Computed values

formula & space group & case & functional & result \\
\hline
orthorhombic PtAg$_{3}$Au$_{4}$ & Immm, no. 71 & - & DFT-r2SCAN & E$_{f}$ -0.01 eV/atom \\
cordylite (NaBaCe$_{2}$(CO$_{3}$)$_{4}$F) & - & - & r²SCAN+U & mean atoms-in-molecules (AIM) basin volume for Na 8.0 Å^3; mean atoms-in-molecules (AIM) basin volume for Ba 24.5 Å^3; mean atoms-in-molecules (AIM) basin volume for Ce 16.7 Å^3; mean atoms-in-molecules (AIM) basin volume for C 3.1 Å^3; mean atoms-in-molecules (AIM) basin volume for O 13.8 Å^3; mean atoms-in-molecules (AIM) basin volume for F 14.8 Å^3 \\
orthorhombic Sr$_{3}$GeS$_{4}$ & Pmm2, no. 25 & - & r²SCAN+rVV10 & stiffness matrix element C$_{44}$ 17.6 GPa; stiffness matrix element C$_{55}$ 49.1 GPa; stiffness matrix element C$_{66}$ 22.8 GPa \\
Ba3Ag11 & Immm & - & DFT-r2SCAN & interband part of Im ε(ω) at a photon energy of 3 eV 4.6; interband part of Im ε(ω) at a photon energy of 5 eV 4.5 \\
orthorhombic Li$_{2}$AgPS$_{4}$ & Pmn2$_{1}$, no. 31 & - & DFT-r2SCAN & effective mass of electrons 1.00 m_e \\
hexagonal Ni$_{2}$Zn$_{3}$Sn$_{2}$ & P6$_{3}$/mmc, no. 194 & - & DFT-r2SCAN & interband part of Im ε(ω) at a photon energy of 0.5 eV 60; interband part of Im ε(ω) at a photon energy of 0.75 eV 21; interband part of Im ε(ω) at a photon energy of 1 eV 14; interband part of Im ε(ω) at a photon energy of 1.25 eV 21; interband part of Im ε(ω) at a photon energy of 1.5 eV 29; interband part of Im ε(ω) at a photon energy of 2 eV 20 \\
CsCr2SnO8 & C2/m & - & r²SCAN+U & magnetization M 0.08 μ_B/atom \\
tetragonal Sc$_{4}$MgAg$_{5}$ & P4/mmm, no. 123 & - & DFT-r2SCAN & E$_{f}$ -0.25 eV/atom \\
tetragonal Y$_{5}$SnSe$_{4}$ & I4/m, no. 87 & - & r²SCAN+rVV10 & optical reflectivity R at 450 nm 32 %; optical reflectivity R at 550 nm 29 %; optical reflectivity R at 633 nm 24 %; optical reflectivity R at 650 nm 23 % \\
tetragonal CsKNa$_{2}$Se$_{2}$ & P4mm, no. 99 & - & r²SCAN+rVV10 & energy spacing of the two uppermost valence bands 0.00 eV \\
YRuSi & Pnma & - & DFT-r2SCAN & yttrium 4d density of states at the Fermi energy per eV per yttrium atom 0.75; ruthenium 4d density of states at the Fermi energy per eV per ruthenium atom 0.84; silicon 3p density of states at the Fermi energy per eV per silicon atom 0.51 \\
ScZrCoPt & F-43m & - & DFT-r2SCAN & scandium 3d occupation number per atom 1.8; occupied Sc 3d band center relative to the Fermi level -2.69 eV; zirconium 4d occupation number per atom 3.2; occupied Zr 4d band center relative to the Fermi level -2.74 eV; cobalt 3d occupation number per atom 7.8; occupied Co 3d band center relative to the Fermi level -2.45 eV \\
tetragonal Hf$_{2}$ZnSb$_{3}$ & P$\bar{4}$m2, no. 115 & - & DFT-r2SCAN & resistivity–mean free path product along the worst axis 36.9 ×10⁻¹⁶ Ω m² \\
C11H17N3O3 & Pc & - & r²SCAN with spin–orbit coupling & VB spin splitting 0.00 meV; energy separation of the spin-split conduction bands 0.00 meV \\
SiTe2 & Ibam & - & DFT-HSE06 & calculated energy gap 0.77 eV \\
hexagonal ScPdSb & P6$_{3}$mc, no. 186 & 121Sb Mössbauer spectrum & DFT-r2SCAN & chemical isomer shift of antimony with respect to InSb 2.25 mm/s; electric quadrupole interaction parameter eQV_zz for antimony -2.82 mm/s; electric field gradient (EFG) V$_{zz}$ at antimony nuclei 6.42 ×10²¹ V/m²; η$_{Q}$(Sb) 0.00 \\